| Compound | Space group | Functional | Result |
|---|---|---|---|
| orthorhombic Mg₂Cu₄Al₃ | Cmce | DFT (r2SCAN) | λ_dip (reflectance) 550 nm; reflectivity at the dip wavelength 54 % |
| orthorhombic BaIn₃ | Cmcm | DFT (r2SCAN) | interband ε_2 at 0.5 eV 58; interband ε_2 at 0.75 eV 52; interband ε_2 at 1 eV 43; interband ε_2 at 1.25 eV 30; interband ε_2 at 1.5 eV 29; interband ε_2 at 2 eV 32 |
| trigonal ZrTi₂Te₆ | P3̄1m | r²SCAN+rVV10 | rigidity modulus 19.8 GPa; modulus of elasticity 48.8 GPa; Poisson ratio 0.23; ρ 6.16 g cm⁻³; bulk modulus 27.9 GPa; elastic anisotropy index Aᵁ 1.1 |
| monoclinic KNaWS₄ | P2₁/m | r²SCAN+rVV10 | formation energy from the elements -1.05 eV/atom |
| CaSn2Sb | P4/mmm | r²SCAN+rVV10 | first-neighbor distance r(Ca–Sb) 3.24 Å; shortest Sn–Sn bond length 3.24 Å |
| monoclinic Li₃PaSe₄ | P2/c | DFT (r2SCAN) | K/G 1.89; longitudinal speed of sound 3.34 km/s; transverse acoustic velocity 1.86 km/s; average speed of sound 2.07 km/s; Debye temperature 219 K; κ_ph,min 0.50 W m-1 K-1 |
| LiCmOSe | P4/nmm | DFT (r2SCAN) | O quadrupolar coupling constant C_Q (absolute value) 0.211 MHz; highest O NQR frequency 0.063 MHz; electric field gradient (EFG) V_zz at selenium nuclei -1.12 ×10²¹ V/m²; η of the EFG at Se 0.00 |
| trigonal CaGeF₆ | P312 | DFT (r2SCAN) | electron band mass 0.69 mₑ |
| Ti6AuGa | Pm-3 | DFT (r2SCAN) | unscreened plasma frequency 2.18 eV; Fermi velocity v_F (rms) 1.70 ×10⁵ m/s; ρ·λ 19.0 ×10⁻¹⁶ Ω m² |
| orthorhombic CaMg₃Pd | Pnma | DFT (r2SCAN) | cell volume per atom 23.6 A^3/atom |
| brandtite (Ca₂Mn(AsO₄)₂·2H₂O) | - | r²SCAN+U | net spin moment 0.00 Bohr magnetons per atom |
| orthorhombic ScRhPdCu | Pmmm | DFT (r2SCAN) | electric field gradient (EFG) V_zz at palladium nuclei -8.62 ×10²¹ V/m²; η of the EFG at Pd 0.43; Pd quadrupolar coupling constant C_Q (absolute value) 137 MHz; highest Pd NQR frequency 39.9 MHz; electric field gradient (EFG) V_zz at copper nuclei -2.96 ×10²¹ V/m²; η of the EFG at Cu 0.44 |